Calculations on In2CdSiP4 [I-42m] with r2SCAN+rVV10 yield a shear modulus μ of 37 GPa and a Young's modulus E of 96 GPa.

With r2SCAN+rVV10, we obtain for Ca2LiRbI6 [P-1] a shear modulus μ of 5 GPa and a Young's modulus E of 13 GPa.

Calculations on InCdCs2OF5 [I4mm] with r2SCAN+rVV10 yield a shear modulus μ of 34 GPa and a Young's modulus E of 87 GPa.

Calculations on Li8PbCd4Sn3Te16 [P-4m2] with r2SCAN+rVV10 yield a shear modulus μ of 11 GPa and a Young's modulus E of 29 GPa.

Calculations on ScLuAs2 [P63mc] with r²SCAN yield a shear modulus μ of 62 GPa and a Young's modulus E of 150 GPa.

Calculations on TaLu2S6 [P-31m] with r2SCAN+D4 yield a shear modulus μ of 14 GPa and a Young's modulus E of 38 GPa.

With r²SCAN, we obtain for Y7As3Se6 [C2/m] a shear modulus μ of 32 GPa and a Young's modulus E of 82 GPa.

With r2SCAN+rVV10, we obtain for MoW2Se6 [P63/mcm] a shear modulus μ of 28 GPa and a Young's modulus E of 70 GPa.

Calculations on Nb4PdPt8Au2 [Cm] with r²SCAN yield a shear modulus μ of 84 GPa and a Young's modulus E of 226 GPa.

Calculations on ZrMgAc2Te6 [P21/c] with r2SCAN+rVV10 yield a shear modulus μ of 22 GPa and a Young's modulus E of 57 GPa.

With r²SCAN, we obtain for LiZr2TaC2O2 [R-3m] a shear modulus μ of 99 GPa and a Young's modulus E of 247 GPa.

With r²SCAN, we obtain for SnRu4Ta2Ge [P-3m1] a shear modulus μ of 65 GPa and a Young's modulus E of 178 GPa.

Calculations on Cu3S2 [R3m] with GGA-PBEsol yield a shear modulus μ of 24 GPa and a Young's modulus E of 67 GPa.

Calculations on Nb2ScN3 [C2/m] with r²SCAN yield a shear modulus μ of 160 GPa and a Young's modulus E of 403 GPa.

With r²SCAN, we obtain for Re3Hf3N [Fd-3m] a shear modulus μ of 131 GPa and a Young's modulus E of 333 GPa.

With r²SCAN, we obtain for BaBeTe2 [I-42d] a shear modulus μ of 18 GPa and a Young's modulus E of 46 GPa.

With GGA-PBEsol, we obtain for ZnRh2MnSb [P4/nmm] a shear modulus μ of 39 GPa and a Young's modulus E of 107 GPa.

Calculations on Mo2Zr2C3 [C2/m] with r²SCAN yield a shear modulus μ of 115 GPa and a Young's modulus E of 294 GPa.

With r2SCAN+rVV10, we obtain for SrCa2F6 [P-6] a shear modulus μ of 48 GPa and a Young's modulus E of 124 GPa.

With r²SCAN, we obtain for TiV2N3 [Immm] a shear modulus μ of 184 GPa and a Young's modulus E of 450 GPa.

With r²SCAN, we obtain for Ga4In2PtNi2 [P-3m1] a shear modulus μ of 37 GPa and a Young's modulus E of 99 GPa.

With GGA-PBEsol, we obtain for CsCl-type RuSi [Pm-3m] a shear modulus μ of 119 GPa and a Young's modulus E of 312 GPa.

With r²SCAN, we obtain for Ta8Ba7O24 [Pm-3m] a shear modulus μ of 108 GPa and a Young's modulus E of 274 GPa.

With r2SCAN+rVV10, we obtain for SnCd10Mg4Te16 [Cm] a shear modulus μ of 13 GPa and a Young's modulus E of 35 GPa.

With r²SCAN, we obtain for WCd2BaN4 [I-42m] a shear modulus μ of 37 GPa and a Young's modulus E of 99 GPa.

With r²SCAN, we obtain for Au4Li2Rb [P4/mmm] a shear modulus μ of 17 GPa and a Young's modulus E of 47 GPa.

With r2SCAN+rVV10, we obtain for Cs2GeCl4 [Pnma] a shear modulus μ of 6 GPa and a Young's modulus E of 17 GPa.

With r²SCAN, we obtain for Mn7Ge2Si [I4/mmm] a shear modulus μ of 73 GPa and a Young's modulus E of 181 GPa.

With GGA-PBEsol, we obtain for Dy5Sc3Ir2In2 [F-43m] a shear modulus μ of 33 GPa and a Young's modulus E of 86 GPa.

Calculations on AlAgGe2S4 [P21/c] with r2SCAN+rVV10 yield a shear modulus μ of 19 GPa and a Young's modulus E of 50 GPa.

With r2SCAN+rVV10, we obtain for Sn4Se3S5 [P3m1] a shear modulus μ of 21 GPa and a Young's modulus E of 53 GPa.

Calculations on SrGe4O9 [P321] with r²SCAN yield a shear modulus μ of 44 GPa and a Young's modulus E of 114 GPa.